First-principles data

[r²SCAN+SOC] Ge4Ni4Sc3 (space group Immm), relaxed using the r2SCAN functional, a the shortest axis and c the longest: mean Fermi velocity = 3.30 ×10⁵ m/s
[PBEsol] CSnTi2 MAX phase, r2SCAN-optimized geometry: mean Fermi velocity = 5.36 ×10⁵ m/s
[r2SCAN] B2LuRu3 (space group P6/mmm), r2SCAN-optimized geometry: mean Fermi velocity = 4.64 ×10⁵ m/s
[r²SCAN+SOC] Ga3RuY (space group Pm-3m), r2SCAN-optimized geometry: mean Fermi velocity = 4.88 ×10⁵ m/s
[PBEsol] Pt3Si (space group Pnma), r2SCAN structure, axes c < a < b: mean Fermi velocity = 4.52 ×10⁵ m/s
[HSE06] PtSiY (space group Pnma), geometry optimized at the r²SCAN level, axis convention b < a < c: mean Fermi velocity = 6.82 ×10⁵ m/s
[r2SCAN] Pd5SeTl (space group P4/mmm), r2SCAN-optimized geometry: mean Fermi velocity = 4.64 ×10⁵ m/s
[r2SCAN] Al13Ba7 (space group P-3m1), r2SCAN-optimized geometry: mean Fermi velocity = 5.80 ×10⁵ m/s
[LAK] Mg3Pt (space group P6_3/mmc), r2SCAN-optimized geometry: mean Fermi velocity = 8.19 ×10⁵ m/s
[PBEsol] PtSiZr (space group Pnma), geometry optimized at the r²SCAN level, axis convention b < a < c: mean Fermi velocity = 3.14 ×10⁵ m/s
[HSE06] Be5Hf (space group P6/mmm), r2SCAN-optimized geometry: mean Fermi velocity = 6.15 ×10⁵ m/s
[r2SCAN] Heusler LiAg2In (space group Fm-3m), r2SCAN structure: mean Fermi velocity = 13.4 ×10⁵ m/s